## reaction Ti(N(CH3)2)4* → Ti(CH3NCH2)(N(CH3)2)3* + H* on Al-terminated Al3Ti(110)
optB88-vdW//rev-vdW-DF2 results
remark: this method puts whole depositions too far uphill
reaction energy (each species adsorbed separately): 0.14 eV

## pyridine adsorbed on hydroxylated wurtzite ZnO(0001), with 5.6 bridging OH per nm², 0.92 intact molecules per nm²
ωB97M-V//r2SCAN+rVV10 results
remark: not checked against measurements; the slab has an unscreened polarization field; a bond of the surface opens
adsorption energy (negative if bound): -0.84 eV

## single bismuth atom on free-standing graphene with a divacancy whose 4 rim carbons each carry one H
rev-vdW-DF2 on r2SCAN+rVV10 geometries results
remark: not checked against measurements
barrier to pass through the sheet from where it lands: 3.60 eV

## reaction Ir(cod)(Cp)* → Ir(Cp)* + cod* on Ir(211), cod: 1,5-cyclooctadiene
harmonic transition-state theory on rev-vdW-DF2 results
remark: this method missed its lab check on barriers; a lower path, on which other bonds change too, may exist; only an estimate, as no saddle converged
log10 of the forward rate constant in s⁻¹ (200 °C): -26.4
log10 of the forward rate constant in s⁻¹ (300 °C): -19.1
log10 of the forward rate constant in s⁻¹ (400 °C): -14.0
log10 of the backward rate constant in s⁻¹ (300 °C, per site at unit coverages): -50.0
log10 of the reaction probability per collision from the gas (300 °C): -18.6

## Sn-doped polar orthorhombic (Pca2_1) HfO₂ with Sn on 6.25% of the cation sites and uncompensated vacancies on 1.56% of the O sites, at zero stress, one Hf₃₀Sn₂O₆₃ SQS realization, spatially uniform switching, roles of polar and spacer layers exchanged
r2SCAN+rVV10 results
mean travel of the anions relative to the cations: 0.548 Å
effective charge of an anion over its travel: -1.95 e

## three-coordinated Si defect (2 × Si, 1 × O neighbors) near the interface of Si(001) with a SiO₂/ZrO₂ stack, SiO₂ next to the Si, depth 0.6 Å in the Si, upper (001) face against SiO₂, interface 1
DFT-HSE06 results
remark: one site in one model; this method missed its lab check
isotropic Si-29 hyperfine coupling of the atom with the most spin (charge state 0): -463.0 MHz

## the gas-phase reaction CoCp(CO) + HOSiH2OSiH2OH → CoH(OSiH2OSiH2OH)Cp(CO), second reactant: a molecular model of a pair of neighbouring silanols; surface modeled: silica
transition-state theory with Eckart tunneling on r2SCAN-D4//ωB97X-D3(BJ) results
remark: not checked against measurements; a proton relay through the neighboring OH wasn't searched, and can be far lower; needs a change of spin, so may be far slower
log10 of the rate constant in cm³ molecule⁻¹ s⁻¹ (100 °C, singlet path, high-pressure limit): -21.1
log10 of the rate constant in cm³ molecule⁻¹ s⁻¹ (200 °C, singlet path, high-pressure limit): -20.3
log10 of the rate constant in cm³ molecule⁻¹ s⁻¹ (300 °C, singlet path, high-pressure limit): -19.8
log10 of the rate constant in cm³ molecule⁻¹ s⁻¹ (400 °C, singlet path, high-pressure limit): -19.4

## Ru(OH) + F channel of gas-phase RuF(OH) dissociation
PBE0-D3(BJ)//ωB97X-D3(BJ) results
remark: not checked against measurements
bond dissociation energy at 0 K: 5.08 eV

## am-InGaZnO₄, O atom (bonded to 2 Ga and 1 Zn; 3.38 Å from the defect) at interstitial H (charge +1; as a hydroxyl; nearest metals Ga at 2.4 Å, In at 2.6 Å, Ga at 2.8 Å, Ga at 2.9 Å and Zn at 3.0 Å)
HSE06 on r2SCAN geometries results
remark: such values missed their lab check; a learned potential made the glass; includes a lasting rearrangement of the glass
quadrupole coupling C_Q of ¹⁷O: 5.96 MHz

## elemental silicon-I, sulfur–oxygen complex (S_{Si}–Oᵢ), charge +1, spin 1/2, about C1 symmetry, nucleus: Si with 4 Si at 2.35 to 2.36 Å, 3.65 Å from the atom with the most spin
DFT-HSE06 results
remark: the isotropic part lacks core polarization
isotropic ²⁹Si hyperfine coupling a: -32.7 MHz
axial ²⁹Si hyperfine coupling b (A∥ = a + 2b): -2.36 MHz

## NiO + O channel of gas-phase NiO₂ dissociation
CCSD(T)//ωB97X-D3(BJ) results
remark: not checked against measurements; a ground state's spin is unsure
bond dissociation energy at 0 K: 2.66 eV

## SiCl₂I* → SiClI* + Cl* on Si-terminated TiSi(210) (b < c < a)
RPBE//rev-vdW-DF2 results
remark: not checked against measurements
reaction energy (each species adsorbed separately): -0.09 eV